DFT results

Compound & Symmetry & Case & Method & Remark & Result \\
\hline
Ga$_{2}$NiBa & No. 166 & (10-10) facet, 3.6 Å thick film & HSE06 hybrid DFT & - & N(E) within ~0.2 eV of E$_{F}$ 0.687 states/eV per atom \\
Ga$_{8}$Ni$_{4}$Ca & No. 12 & Cd substituting for Ga (site 3 of 4), 1 out of 16 & DFT (PBEsol) & - & N(E) within ~0.4 eV of E$_{F}$ 0.387 states/eV per atom \\
VMo$_{3}$S$_{5}$Se$_{3}$ & No. 156 & neutral missing S atom (site 2 of 5), vs. pure elements, 36 atoms/cell & rVV10 & - & energy of formation 3.18 eV \\
Ir$_{2}$ZrSi & - & (001)-oriented slab, roughly 10 angstroms thick, using the ordered phase's crystallographic axes, outermost iridium atoms replaced by ruthenium & DFT-LDA & - & WF 4.04 eV \\
Fe$_{2}$BaH$_{6}$ & No. 191 & - & DFT (PBEsol) & - & net spin moment 0.53 Bohr magnetons per atom \\
CoSbP & No. 14 & - & HSE06 hybrid DFT & - & calculated bandgap 0.40 eV \\
Ni$_{4}$CoY$_{2}$Ge$_{3}$ & No. 115 & - & r²SCAN+rVV10 & - & N(E) within ~0.4 eV of E$_{F}$ 0.603 states/eV per atom; spin polarization around the Fermi energy -18.29 %; max. atomic spin moment m$_{s}$ 1.986 μ_B \\
InPdTiMg & No. 99 & Cd substituting for In, 1 out of 8 & r²SCAN+SOC & - & N(E) within ~0.4 eV of E$_{F}$ 0.724 states/eV per atom \\
PbCs$_{2}$Cl$_{2}$Br$_{2}$ & No. 139 & (100) facet, 8.4 Å thick film & HISS & - & IP 6.22 eV \\
FeNb$_{2}$ & No. 140 & Co substituting for Fe, 1 out of 8 & DFT (PBEsol) & - & energy of substitution -0.29 eV \\
VRu8 & I4/mmm & - & HSE03 & - & calculated bandgap 0.00 eV \\
Y$_{2}$CSe & No. 166 & - & r2SCAN meta-GGA & - & G$_{Hill}$ 73.07 GPa; E$_{Hill}$ 177.2 GPa; elastic modulus C$_{11}$ 199.3 GPa; elastic modulus C$_{12}$ 56.47 GPa; elastic modulus C$_{13}$ 53.55 GPa; elastic modulus C$_{33}$ 199.6 GPa \\
TaSiGe & No. 42 & - & r2SCAN meta-GGA & - & N(E) within ~0.4 eV of E$_{F}$ 0.261 states/eV per atom; mixing energy relative to TaGe$_{2}$ and TaSi$_{2}$ in the I4/mmm structure 22.17 meV/atom \\
RhLaP & No. 109 & C substituting for P, 1 out of 10 & HSE06 hybrid DFT & - & N(E) within ~0.4 eV of E$_{F}$ 0.405 states/eV per atom \\
Zr$_{2}$MnIn$_{2}$Se$_{6}$ & No. 12 & (010) facet, 11.3 Å thick film & SevenNet-0 (machine-learned potential) & - & γ$_{surf}$ 0.54 J m⁻² \\
Cu$_{4}$Pt$_{3}$ & No. 139 & (100) facet, 6.8 Å thick film & BEEF-vdW & doubtful: it includes the strain energy of another functional's geometry & γ$_{surf}$ 1.59 J m⁻² \\
Hg3SeTe2 & P3m1 & neutral Te vacancy (site 1 of 4), 36-atom cell & r2SCAN meta-GGA & doubtful: the cell, or its vacuum, may be too small for this result & mean outward displacement of first-shell atoms from the defect site -0.291 Å; largest displacement magnitude among host-lattice atoms 2.819 Å \\
SrAu2AgZn2 & P-3m1 & (11-20) surface, 8.9 Å film & r²SCAN+D4 & - & γ$_{surf}$ 1.04 J m⁻² \\
Mo$_{5}$V$_{6}$Ti & - & (010)-oriented slab, t$_{film}$ ≈ 13 Å, surface ∥ parent {110}_cubic, outermost V → W & r2SCAN meta-GGA & - & WF 4.91 eV \\
Al$_{3}$Pd$_{2}$Co & No. 123 & - & DFT (PBEsol) & without LO-TO splitting & maximum zone-center phonon frequency (no LO-TO splitting) 365 cm^-1 \\
AlAgO$_{2}$ & - & (100)-oriented slab, approximately 11 Å thick, with Cu on the outermost Ag sites & r2SCAN meta-GGA & - & IP 4.72 eV \\
InCu$_{2}$Ni & No. 123 & Sn substituting for In, 1 out of 8 & DFT-LDA & doubtful: it includes the strain energy of another functional's geometry & energy of substitution -0.13 eV \\
AgYTeS & No. 35 & - & PET-OMat-S (machine-learned potential) & - & volume 25.6 Å^3/atom \\
CaLaZnIn & F-43m & (110) surface, 10.7 Å film & DFT (PBEsol) & - & WF 3.34 eV \\